DFT results

compound	symmetry	method	C33 [GPa]	C44 [GPa]	direction-averaged ωp [eV]	intraband plasma frequency ωp (E ∥ ab) [eV]	ωp ∥ c [eV]	⟨ρλ⟩ (orientational average) [10⁻¹⁶ Ω m²]
Hf2TiNbN	P4/mmm, #123	PBEsol	277.5	105.8	4.463	4.515	4.357	11.21